adsorbed Ta(NH)I$_{3}$ species on the N-terminated (10$\bar{1}$1) facet of ε-phase TaN | rev-vdW-DF2 (remark: a pose with a barely broken bond is lower; some starts fell apart, so it may be short-lived) | length of the N–H bond in the adsorbed state: 1.02 Å